First-principles data

| crystal | space group | system | functional | remark | result |
|---|---|---|---|---|---|
| bare Nb(110) following nitrogen adsorption, 4.3 × 10¹⁴ cm⁻² N added | - | 0.92 nm² slab cell | r²SCAN+rVV10 | - | q_N from Bader charge analysis, averaged over added N with 5 Nb in the first coordination shell -1.64 e; average N-Nb distance for added N with 5 bonded Nb neighbors 2.190 Å |
| CuI | F-43m | in shear on (111) along [-1-12], other stresses relaxed | PBEsol | not checked against measurements | critical engineering shear strain at the stress peak 32.7 % |
| flat-held layered hexagonal ZnO containing Se substituents on 8.33% of anion sites | - | relaxed lattice, Zn48O44Se4 simulation cell | r²SCAN+rVV10 | - | average Bader charge of Zn 1.27 e; average Bader charge of O -1.30 e; average Bader charge of Se -0.87 e |
| amorphous InGaZnO4 generated with a cooling rate of 270 K/ps | - | Zn atom (bonded to 4 O; 2.65 Å from the defect) at interstitial H (charge -1; as a hydroxyl; nearest metals In at 2.4 Å, In at 2.6 Å, Zn at 2.6 Å, Zn at 2.8 Å and Ga at 2.9 Å) | r²SCAN | not checked against measurements; a learned potential made the glass; it may ionize in a larger cell; metals trap two of the electrons, and in HSE06 such forms are almost never as stable as charge +1; includes a lasting rearrangement of the glass; without the cell's charged background, about 0.2 eV higher per unit of positive charge; with the core hole its sign may differ | initial-state contribution to the Zn 1s binding energy shift from the average over Zn atoms in the defect-free film -0.48 eV; initial-state ΔBE(Zn 1s) vs. the same atom without the defect 0.14 eV |